Crystal & Symmetry & Case & Theory & Remark & Result \\
\hline
gas-phase dissociation CF2=C=CF2 → C3F3 + F & - & parent molecule: tetrafluoroallene & r2SCAN-D4//ωB97X-D3(BJ) & not checked against measurements & bond strength (BDE, 0 K) 4.94 eV \\
CH3CH2CH2_ad → CH3CH2CH_ad + H_ad on PtSi (011) (Si-terminated, axes b < a < c) & - & - & rev-vdW-DF2 & the barrier may be too low, as DFT didn't follow the whole path & breaking C-H bond distance at the TS 1.87 Å; rigid-slab imaginary frequency at the first-order saddle point, given as a positive number 580 cm-1; net charge on the adsorbate at the saddle point (Bader partitioning) -0.61 e; zero-point energy contribution to the forward activation barrier -0.15 eV \\
polar o-phase (Pca21) Hf0.5Zr0.5O2(001) capacitor with SrO-terminated SrVO3(001) top and bottom electrodes shorted together & - & 8 cation planes thick, ordered alloy, cubic perovskite SrVO3 strained to fit the film, abrupt single-domain model, polarization counted from cubic fluorite & RPBE on r2SCAN+rVV10 geometries & the same calculation in HSE06 missed its lab check; the electrode is strained by up to 6.8%; sensitive to spin & electron barrier Φ_e at the interface with negative bound polarization charge 1.51 eV; electron Schottky barrier height with polarization pointing toward the interface 1.87 eV; depth of the valence-band maximum below the electrode Fermi level (P away from the interface) 2.65 eV; p-type Schottky barrier with polarisation pointing towards the interface 2.29 eV \\
In-Ga-Zn oxide (amorphous, 3:1:1 metal atomic ratio) & - & O atom (bonded to 1 In and 3 Zn; 3.18 Å from the defect) at an O vacancy (charge 0; the missing O was bonded to 3 In; nearest metals In at 1.7 Å, In at 2.0 Å, In at 2.6 Å, Zn at 3.3 Å and In at 3.6 Å) & r2SCAN meta-GGA & such values missed their lab check; a learned potential made the glass & C_Q (e²qQ/h) of ¹⁷O -3.41 MHz; electric-field-gradient (EFG) asymmetry η 0.66 \\
hydroxylated monoclinic ZrO2(-111) with 4.5 bridging OH/nm² & - & reaction O-H* + O-Zr(NMe2)3* → (O)2Zr(NMe2)2* + HNMe2 (later ligand exchange; following O-H* + Zr(NMe2)4 → O-Zr(NMe2)3* + HNMe2; the grafted Zr is bonded to two O of the surface), 1.33 nm² cell & r2SCAN+rVV10 & this method missed its lab check on barriers & E_a 1.20 eV; reverse barrier from the adsorbed products 0.58 eV \\
aqueous cleavage of the Zn-O bond of Zn(OH)(H2O)2-OSn(OH)3 (a cluster model of an oxide of In, Ga, Zn or Sn, such as IGZO or ITO) by oxalic acid & - & 3 further explicit waters, etchant at 1 mol/L, a path on which the metal first binds the new group & ωB97M-V/SMD//B3LYP-D4 & this method missed its lab check; the vibrations don't confirm a saddle; the metal has fewer neighbors than in many solids, so may react far more easily than its film; the metal may hold too few waters; ωB97M-V's barriers on metals are below measured ones; forms with a further bridge, which can be much lower, were left out & gas-phase electronic component of the free-energy barrier at 25 °C 138.5 kJ/mol; solvation contribution to the Gibbs free energy of activation (implicit solvent, 25 °C) -86.6 kJ/mol; zero-point vibrational energy (ZPVE) contribution to the Gibbs energy of activation at 25 °C -2.4 kJ/mol; thermal enthalpy part of the Gibbs energy barrier at 25 °C -2.2 kJ/mol; contribution of the entropy of activation to ΔG‡ at 25 °C (−TΔS‡) 2.6 kJ/mol \\
single-layer MoS2 with an amorphous HfO2 overlayer & - & Hf atom (bonded to 6 O at 2.02 to 2.46 Å; 2.1 Å from the defect's centre; 2.0 Å into the amorphous HfO2 from the interface) at an O dangling bond (backed by one Hf) (charge -1; 2.0 Å into the amorphous HfO2 from the interface) in a stack & HSE06 ΔSCF on HSE06+D3(BJ) geometries & atoms' shifts narrowly missed their lab check; one small model of the interface; the frozen core made Hf's shifts 21% too large in test molecules & Hf 4f XPS peak shift toward higher binding energy from the average position inside the amorphous HfO2 before the defect is introduced -0.42 eV \\
gas-phase dissociative ionization e⁻ + PPhCl2 → PPhCl + Cl⁺ + 2 e⁻ & - & - & B2GP-PLYP-D3(BJ)//ωB97X-D3(BJ) & not checked against measurements & 0 K thermochemical limit for the reaction 16.17 eV \\
H interstitial in amorphous In-Ga-Zn-O (In:Ga:Zn = 1:3:2) & - & 168-atom sample no. 4 & DD-PBE0 + transition-state theory with r2SCAN prefactors & a learned potential made the glass; the activation energy is too high, to judge by measurements & log10 of the defect diffusion coefficient in cm²/s at 100 °C, with the Fermi level at the CBM and trapping at charge -1 -24.4; log10 of the defect diffusion coefficient in cm²/s at 200 °C, with the Fermi level at the CBM and trapping at charge -1 -19.5; log10 of the defect diffusion coefficient in cm²/s at 300 °C, with the Fermi level at the CBM and trapping at charge -1 -16.3; log10 of the defect diffusion coefficient in cm²/s at 400 °C, with the Fermi level at the CBM and trapping at charge -1 -14.1 \\
zinc-blende SiGe & F-43m & interstitial F, an ordered alloy, in its lowest form at each charge & r2SCAN meta-GGA & the same atoms are lower as another defect; not checked against measurements & lowest principal value of the elastic dipole tensor for q = +1, E_F = E_VBM (positive = expansive) 4.2 eV; middle of the three eigenvalues of the elastic dipole P, charge state q = +1, Fermi level pinned at the VBM, P > 0 for expansion 4.4 eV; largest eigenvalue of the defect force-dipole tensor at charge +1, with the Fermi level at the valence band edge (positive when the defect expands the lattice) 16.9 eV \\
initially bare TiN(100), after replacing 8.4 N per nm² by O & - & 0.71 nm² cell & RPBE//r2SCAN+rVV10 & - & electron work function 2.19 eV; work-function difference, modified minus unmodified surface -0.44 eV \\
formation of MoO(SiH3O)(SiH3)Cl2 from MoO2Cl2 and Si2H6 via gas-phase addition & - & - & ωB97M-V//ωB97X-D3(BJ) & not checked against measurements & enthalpy change of the reaction at 298 K -70.7 kJ/mol; ΔG_rxn (100 °C, 1 bar) -13.3 kJ/mol; ΔG_rxn (200 °C, 1 bar) 2.9 kJ/mol; ΔG_rxn (300 °C, 1 bar) 19.1 kJ/mol; ΔG_rxn (400 °C, 1 bar) 35.3 kJ/mol \\
the reaction W(C6H6)* → W(cyclo[CCHCHCHCHCH])* + H* on Si-terminated tetragonal WSi2(112) & - & - & rev-vdW-DF2 & - & breaking C-H bond distance at the TS 1.82 Å; rigid-slab imaginary frequency at the first-order saddle point, given as a positive number 771 cm-1; net charge on the adsorbate at the saddle point (Bader partitioning) -0.27 e; zero-point energy contribution to the forward activation barrier -0.20 eV \\
D513 Cu2Al3(11-20) with 7.8 O atoms per nm², deposited at random and annealed & - & mean of 2 samples, 142 Å² surface cell & LAK + Boltzmann transport & the same calculation in r2SCAN missed its lab check on pure metals; a wider cell would probably scatter more & complement of the specularity parameter, 1 - p (0 for specular scattering) 0.711; resistivity increase due to surface scattering times film thickness, per surface, for thick films, averaged over the direction of current flow 20.23 μΩ cm nm; excess resistivity × film thickness per surface, thick-film limit, for current flow along [0001] 23.79 μΩ cm nm; excess resistivity × film thickness per surface, thick-film limit, for current flow along [1-100] 16.65 μΩ cm nm \\
tetragonal niobium arsenide & I41md & free-standing (001) slab, 1.77 nm thick,, 12 atomic layers, unlike faces with the top one Nb-terminated, with 8.3 N atoms/nm² adsorbed in an ordered layer on the top face & r2SCAN meta-GGA & this method missed its lab check on elements' work functions & electron work function W, mean of the top and bottom sides 5.98 eV \\
α-alumina & R-3c & calcium substitutional on aluminum (CaAl), charge -1, no free-carrier scattering, 1e20 defects/cm³, averaged over directions & PBEsol (partly with r2SCAN force constants) + T-matrix and Boltzmann transport & the same calculation in r2SCAN missed its lab check on dopants that give free carriers; the defect's scattering is probably a little low & lattice thermal conductivity at 300 K with a boundary scattering length of 20 nm 10.8 W m-1 K-1; lattice thermal conductivity at 300 K with a boundary scattering length of 100 nm 17.0 W m-1 K-1; lattice thermal conductivity at 300 K with a boundary scattering length of 1000 nm 24.8 W m-1 K-1 \\